{"compound": "Na atom inserted into amorphous GeS2", "system": "charge +1, mean over cells", "method": "r2SCAN", "remark": "not checked against measurements; a learned potential made the glass; the guest binds to a flaw of the glass in some cells", "energy barrier to migrate 10 Å from the most stable site [eV]": 0.39}
{"compound": "amorphous In-Ga-Zn-O (In:Ga:Zn = 2:3:1)", "system": "O atom (bonded to 3 Ga; 2.83 Å from the defect) at an O vacancy with one H 3.9 Å away (charge -1; as H on metal; the missing O was bonded to 1 In, 2 Ga and 1 Zn; the metals nearest to the vacant site are Zn at 1.5 Å, Ga at 1.8 Å, Ga at 2.1 Å, Zn at 2.6 Å and In at 3.6 Å)", "method": "HSE06 on r²SCAN geometries", "remark": "such values missed their lab check; a learned potential made the glass; metals trap two of the electrons, and in HSE06 such forms are almost never as stable as charge +1", "C_Q (e²qQ/h) of ¹⁷O [MHz]": 5.31}
{"compound": "adsorbate-free Mo(110)", "system": "C atom (bonded to 2 H and 2 C) of intact adsorbed CpH, coverage 0.89 per nm²", "method": "r²SCAN on r²SCAN+rVV10 geometries", "net Bader charge of the carbon atom in the ground state [e]": 0.05, "Bader charge on C in the core-hole state, including the charge of the hole [e]": -1.08, "change in adsorbate Bader electron population from the ground state to the core-hole state (overestimates electron transfer)": 0.65}
{"compound": "bare, unpassivated (0001) surface of the α polymorph of Al2O3", "system": "Cl atom (bonded to In, and to Al of the surface; one of 3 alike) of intact adsorbed InCl3, coverage 0.73 per nm²", "method": "r²SCAN ΔSCF on r²SCAN+rVV10 geometries", "remark": "its lab check passed, but had no case like this", "Cl 2p3/2 binding energy (referenced to the vacuum level of the adsorbate-free surface, calibrated to one measured line) [eV]": 205.25}
{"compound": "RuCl2(CO)3(a) → RuCl2(CO)2(a) + CO(a) on aluminum-precovered ruthenium (0001) at 13.8 Al nm⁻²", "system": "1.02 nm² cell", "method": "harmonic transition-state theory on r²SCAN+rVV10//rev-vdW-DF2", "remark": "the same calculation in rev-vdW-DF2 missed its lab check on clean surfaces' barriers; the surface itself rearranges; only an estimate, as no saddle converged; may be too fast, as any rise to the separated fragments isn't counted", "log10 of the reactive sticking coefficient at 300 °C": 0.0}
{"compound": "*AlH(CH3)2 decomposition to *AlH(CH3) + *CH3 over the Al-terminated (100) facet of RuAl already covered by 22.3 Ru adatoms per nm²", "system": "1.07 nm² cell", "method": "optB88-vdW//rev-vdW-DF2", "remark": "the same calculation in rev-vdW-DF2 missed its lab check on clean surfaces' barriers; a bond is so stretched that an adsorbate may be little more than its pieces; the program warned about an electronic state; the surface itself rearranges; the layer rearranges into a lower form than its reference; the layer has a lower arrangement that the search missed; the layer is metastable; further bonds break past the saddle", "reverse E_a relative to isolated adsorbed products [eV]": 0.63}
{"compound": "hafnium zirconate", "space_group": "No. 7", "system": "yttrium-aluminum pair (Y_Zr–Al_Zr), polar orthorhombic phase, Hf and Zr in alternate (001) planes, charge -1, spin 1/2, about C1 symmetry, nucleus: Y with 8 O at 2.14 to 3.04 Å, part of the defect, 2.58 Å from the atom with the most spin", "method": "PBEsol on HSE06 geometries", "remark": "this charge is never the stable one", "net spin within the atom's Voronoi cell [electrons]": 0.001}
{"compound": "monolayer puckered SnSe (free-standing) containing Si_Sn", "method": "r²SCAN+rVV10+SOC", "remark": "one charge is never the lowest in HSE06 (negative U); such values missed their lab check", "transition level ε(+1/0) measured from the VBM [eV]": 0.02, "transition level ε(+1/0) measured down from the CBM [eV]": 1.28, "vacuum-referenced (+1/0) charge transition level [eV]": -4.62}
{"compound": "TiSi2", "space_group": "Fddd", "system": "P migration by the interstitial mechanism, at rest P takes a site of Si and pushes that atom out, with a the shortest axis and c the longest, in the fastest direction, along [100]", "method": "RPBE + harmonic transition-state theory on rescaled r²SCAN geometries and vibrations", "remark": "not checked against measurements; the lowest interstitial has a host atom off its site, which may take a high barrier to reach; in the undisturbed crystal it would dissolve less, bind to vacancies more strongly and perhaps move faster; one saddle of the network is mostly a move of host atoms, with an assumed prefactor; an unconverged hop may be higher; most of the impurity would be trapped at vacancies, so a measured diffusivity would be lower", "base-10 logarithm of the diffusivity D (m²/s) at 100 °C": -12.8, "base-10 logarithm of the diffusivity D (m²/s) at 400 °C": -10.8, "base-10 logarithm of the diffusivity D (m²/s) at 800 °C": -10.0, "activation energy for diffusion from the Arrhenius slope at 400 °C [eV]": 0.30}
{"compound": "gaseous HfF(NMe2)2", "system": "name: bis(dimethylamido)fluorohafnium", "method": "G0W0@ωB97X-D3(BJ)//ωB97X-D3(BJ)", "remark": "not checked against measurements", "binding energy of occupied level 7, counted from the highest, with levels of like energy grouped [eV]": 13.4, "binding energy of occupied level 8, counted from the highest, with levels of like energy grouped [eV]": 13.9, "binding energy of occupied level 9, counted from the highest, with levels of like energy grouped [eV]": 14.0, "binding energy of occupied level 10, counted from the highest, with levels of like energy grouped [eV]": 14.0, "binding energy of occupied level 11, counted from the highest, with levels of like energy grouped [eV]": 14.1, "binding energy of occupied level 12, counted from the highest, with levels of like energy grouped [eV]": 14.5}
{"compound": "the gas-phase dissociative ionization e⁻ + CoEt(CO)4 → Co(CO)4⁺ + C2H5 + 2 e⁻", "method": "ωB97M-V//ωB97X-D3(BJ)", "remark": "not checked against measurements; far from the other functionals; the double hybrid and the other functionals disagree; a ground state's spin is unsure", "thermochemical reaction threshold ΔE(0 K) [eV]": 8.48}
{"compound": "monoclinic ZrO2", "space_group": "P21/c", "system": "N on O's site next to Nb on Zr's site, charge -1, spin 1/2, on the O site with 4 Zr at a mean 2.21 Å, about C1 symmetry, nucleus: Zr with 6 O at 2.07 to 2.31 Å and 1 N at 2.19 Å, 3.34 Å from the atom with the most spin", "method": "DD-PBE0 on HSE06 geometries", "remark": "not checked against measurements", "C_Q(⁹¹Zr) [MHz]": 32.1}
{"compound": "O2(ads) → 2 O(ads) on Ir(111) covered with 7.8 CO nm⁻²", "system": "1.03 nm² cell", "method": "rev-vdW-DF2", "remark": "not checked against measurements", "energy of reaction with all species adsorbed separately [eV]": -2.16}
{"compound": "Ni3Al", "space_group": "Pm-3m", "system": "He trapped at a vacancy of Ni", "method": "RPBE on rescaled r²SCAN geometries", "remark": "not checked against measurements; run without spin, though r2SCAN would give the crystal moments", "log10 of the vacancy-to-host-atom ratio at which half of the helium is trapped at 100 °C": -31.0, "log10 of the vacancy-to-host-atom ratio at which half of the helium is trapped at 400 °C": -17.2, "log10 of the vacancy-to-host-atom ratio at which half of the helium is trapped at 800 °C": -10.7}
{"compound": "reactant complex (RC) of the protolysis SiBr2(NH2)2(g) + NH3(g) → SiBr(NH2)3(g) + HBr(g)", "system": "singlet", "method": "ωB97X-D3(BJ)", "entropy difference ΔS vs. free reactants (298 K, 1 bar) [J/(mol K)]": -162.1, "net charge of the first reactant fragment from Hirshfeld population analysis [e]": -0.37}
{"compound": "clean β-Ga2O3 (010) surface", "system": "ordered monolayer of the alcohol C10H5F17O (R-OH → RO* + H*, R = 1H,1H,2H,2H-perfluorodecyl, H* on a surface anion), 1.46 molecules per nm², 1 per cell", "method": "BEEF-vdW on rev-vdW-DF2 geometries", "remark": "not checked against measurements; the uncoated surface has a lower, rebuilt form; includes a rearrangement of the surface", "ΔE_rxn per molecule (vs uncoated surface + gas, negative if favourable) [eV]": -3.04}
{"compound": "alpha-quartz GeO2", "space_group": "P3121", "system": "Al on Ge's site next to Si on Ge's site, charge +1, spin 1, about C1 symmetry, nucleus: O with 1 Si at 1.60 Å and 1 Ge at 1.76 Å, 4.94 Å from the atom with the most spin", "method": "DD-PBE0 on HSE06 geometries", "isotropic part of the ¹⁷O hyperfine tensor [MHz]": -4.34, "¹⁷O anisotropic HFCC A_aniso (A∥ = A_iso + 2A_aniso) [MHz]": -4.54, "nuclear quadrupole coupling constant of ¹⁷O [MHz]": -6.30, "net spin within the atom's Voronoi cell [electrons]": 0.047}
{"compound": "4H-SiC", "space_group": "P63mc", "system": "C on Si's site next to F on C's site, 4H polytype, charge 0, spin 1/2, on the hexagonal site of Si and the quasi-cubic site of C, about Cs symmetry, nucleus: C with 3 C at 1.57 Å, part of the defect and with the most spin", "method": "r²SCAN on HSE06 geometries", "remark": "in a test radical the isotropic part was over 25% off the all-electron value", "isotropic HFCC for ¹³C [MHz]": 166, "¹³C anisotropic hyperfine parameter b (A∥ = a + 2b) [MHz]": 67.6}
{"compound": "pristine p(2×2)-reconstructed Ge(100) with buckled dimers", "system": "surface Ge atom (bonded to 3 Ge, and to O of the adsorbate; 0.6 Å below the adsorbate-free surface's top heavy atom) beside intact adsorbed hexafluoroacetylacetone (enol), coverage 0.78 per nm²", "method": "r²SCAN+rVV10", "min. Ge-Ge bond distance [Å]": 2.45, "largest bond length d(Ge–Ge) [Å]": 2.48, "Ge–O bond length to the adsorbate [Å]": 1.89}
{"compound": "Mg-decorated Σ3 (111)[1-10] STGB of BCC W", "system": "1.44 solute atoms per nm²", "method": "PBEsol", "remark": "the same calculation in r2SCAN missed its lab check", "most negative segregation energy among the sites, from the most stable site in bulk W (negative = attractive) [eV]": -0.64}
{"compound": "V_S–2F complex near the a-Al2O3/monolayer MoS2 interface", "system": "1.5 Å into the monolayer MoS2 from interface 1", "method": "r²SCAN+rVV10", "remark": "one site in one model; a broken-symmetry spin state; includes a wider rearrangement of the stack; its depth differs with its charge; not checked against measurements", "E_b relative to 2 free F atoms (positive if bound), at fixed charge q = -1 [eV]": 8.44, "binding energy (positive if bound) relative to 2 free F atoms (Fermi level at the CBM of monolayer MoS2) [eV]": 8.44}
{"compound": "dinickel silicide", "space_group": "No. 62", "system": "potassium incorporated on the silicon sublattice (K_Si)", "method": "optB86b-vdW on r²SCAN geometries", "remark": "not checked against measurements", "heat of solution of potassium (references: bulk K and bulk Si) [eV]": 5.58}
{"compound": "clean Si(001)-2×1 at an in-plane strain of +3.0%", "system": "neutral Sn atom on Si's site, 2.51 nm² cell", "method": "r²SCAN+rVV10", "mean Sn–host bond length ⟨d⟩ at a site in the outermost atomic layer [Å]": 2.70, "d_mean of the Sn–host bonds, Sn in the 2nd atomic layer [Å]": 2.61, "mean tin–host bond length in the third atomic layer between the dimer rows [Å]": 2.60, "d̄(Sn–host), third layer, under-row site [Å]": 2.78, "d̄(Sn–host), fourth layer, inter-row site [Å]": 2.59, "average Sn–host bond length, fourth atomic layer, beneath a dimer row [Å]": 2.55}
{"compound": "2H-aluminium nitride", "system": "vacancy-germanium pair (Va_N–Ge_Al), charge -1, spin 1/2, about Cs symmetry, nucleus: N with 4 Al at 1.86 to 1.92 Å, 3.57 Å from the atom with the most spin, mean of 2 alike", "method": "r²SCAN on HSE06 geometries", "remark": "this charge is never the stable one", "quadrupolar coupling constant C_Q for nitrogen-14 [MHz]": 0.25, "net spin within the atom's Voronoi cell [electrons]": 0.062}
{"compound": "a-In-Ga-O (cation ratio In:Ga = 3:1)", "system": "O atom (neighbours In at 2.12 Å (which has 5 O), In at 2.21 Å (5 O), In at 2.21 Å (6 O), In at 2.23 Å (6 O); 2.67 Å from the defect) at an O vacancy (charge 0; the missing O was bonded to 4 In; nearest metals In at 1.8 Å, In at 2.0 Å, In at 2.4 Å, In at 2.6 Å and In at 3.3 Å)", "method": "r2SCAN", "remark": "not checked against measurements; a learned potential made the glass; it may ionize in a larger cell; with the core hole its sign may differ", "initial-state chemical shift of the O 1s binding energy from its mean in the defect-free film [eV]": 0.17, "O 1s BE shift (initial state only, same atom, defective minus pristine) [eV]": 0.35}
{"compound": "A-type lanthanum sesquioxide", "system": "calcium interstitial migration, path: the lowest for long-range travel within one plane, charge +2", "method": "r2SCAN", "remark": "not checked against measurements", "lowest principal value of the elastic dipole difference, saddle point minus orientation-averaged ground state (positive = expansive) [eV]": -0.1, "middle eigenvalue of ΔP = P_saddle − ⟨P_ground state⟩, with ⟨ ⟩ the average over orientations (positive for lattice expansion) [eV]": 2.0, "ΔP_max, largest principal elastic dipole of the transition state after subtracting the orientation-averaged ground-state dipole (positive for dilatation of the crystal) [eV]": 21.9}
{"compound": "amorphous In-Ga-Zn-O (In:Ga:Zn = 2:1:3)", "system": "In atom (neighbours O at 2.11, 2.11, 2.13, 2.17, 2.20 and 2.31 Å; nearest metal Zn at 2.95 Å), defect-free, quenched sample 4", "method": "r²SCAN ΔSCF", "remark": "not checked against measurements; a learned potential made the glass", "In 3d XPS binding energy shift vs. the mean over In atoms in the defect-free film [eV]": -0.70}
{"compound": "Ta atom inserted into amorphous Si2N2O", "system": "charge 0, mean over cells", "method": "DD-PBE0 on r²SCAN geometries", "remark": "not checked against measurements; a learned potential made the glass; a lower path may be missing; a saddle is unconfirmed; the guest binds to a flaw of the glass in some cells", "energy barrier to migrate 10 Å from the most stable site [eV]": 5.53}
{"compound": "amorphous In-Ga-Zn oxide (In:Ga:Zn = 2:1:1)", "system": "O atom (neighbours Ga at 1.86 Å (which has 4 O), In at 2.25 Å (4 O), Zn at 2.25 Å (4 O), In at 2.29 Å (6 O); 2.45 Å from the defect) at an O vacancy (charge 0; the missing O was bonded to 1 In, 1 Ga and 1 Zn; nearest metals Ga at 1.5 Å, In at 1.7 Å, Zn at 2.0 Å, Ga at 3.1 Å and Zn at 3.5 Å), 1 eV broadening, energy scale calibrated to ZnO's measured peak", "method": "r²SCAN with a full core hole", "remark": "such values missed their lab check; a learned potential made the glass", "X-ray absorption onset E_onset at the O K edge (0.25 Mb criterion) [eV]": 531.85, "centroid energy of the O K-edge absorption spectrum between 528 and 548 eV [eV]": 538.19, "E_peak (O K-edge XAS, peak 1 of 2) [eV]": 533.7, "hν at the 2nd of 2 O K-edge absorption maxima [eV]": 535.3}
{"compound": "a-Ga-Zn-O (cation ratio Ga:Zn = 5:1)", "system": "O atom (bonded to 2 Ga and 1 Zn; 2.70 Å from the defect) at interstitial H (charge -1; as H on metal; nearest metals Ga at 1.5 Å, Zn at 2.0 Å, Ga at 3.0 Å, Ga at 3.3 Å and Ga at 3.3 Å)", "method": "HSE06 on r²SCAN geometries", "remark": "such values missed their lab check; a learned potential made the glass; usually not the lowest form at this charge; includes a lasting rearrangement of the glass", "C_Q (e²qQ/h) of ¹⁷O [MHz]": 6.17}
{"compound": "dissociation of adsorbed CH2C(C)CH2 into adsorbed CH2CC and CH2 on the Al-terminated Ni2Al3(10-11) surface", "method": "r²SCAN+rVV10//rev-vdW-DF2", "remark": "the same calculation in rev-vdW-DF2 missed its lab check", "forward barrier E_a,fwd, referenced to the adsorbed reactant [eV]": 1.65}
{"compound": "reaction Al(acac)* → Al* + acac* on Al-terminated NiAl(100)", "system": "acac: acetylacetonate", "method": "r²SCAN+rVV10//rev-vdW-DF2", "remark": "this method puts whole depositions too far uphill", "energy of reaction with all species adsorbed separately [eV]": -0.66}